Crystal  Space group  Functional  Largest spin moment within a sphere [μB]
MnZn6Al intermetallic  P4/mmm  DFT-r2SCAN  3.71